1. BaHSi2B2O8F [No. 1]: r²SCAN energy gain upon hole self-trapping 0.49 eV, STH level depth 1.82 eV
2. scheelite-type BaWO4 [No. 88]: r²SCAN energy gain upon hole self-trapping 0.60 eV, STH level depth 2.39 eV
3. ordered Ge0.7Si0.3O2 [No. 65]: r²SCAN energy gain upon hole self-trapping 0.08 eV, STH level depth 0.57 eV
4. KVO3 [No. 57]: r²SCAN energy gain upon hole self-trapping 0.68 eV, STH level depth 1.67 eV